Simulation summary

With r2SCAN, we obtain for cubic Rh2VIn(211) (Fm-3m) a WF of 4.2 eV. Calculations on monoclinic BaLa2SnTe2 (C2/c) with r2SCAN yield a formation enthalpy of -1.6 eV/atom. With r2SCAN+U, we obtain for tetragonal CoO (P4_2/mmc) a density ρ of 5.33 g/cm^3 and an energy above the lowest-energy combination of other phases of 207 meV/atom. Experimentally, CoO (halite, Fm-3m) has a density of 6.45 g/cm³ (calculated from molar volume). With HSE06, we obtain for tetragonal Al2SnTe (I-42d) a theoretical direct gap E_g^dir of 1.72 eV and a bandgap calculated with spin–orbit coupling (SOC) of 1.46 eV.